DFT results

crystal  space group  system  method  average nearest-neighbor outward relaxation at the defect site [angstrom]  largest host-atom relaxation distance [angstrom]
Mo$_3$RuSi$_8$  Cmmm, orthorhombic  neutral Si vacancy (next to 3 Mo, 1 Ru and 4 Si), 24 atoms per supercell  GGA-PBEsol  -0.011  0.156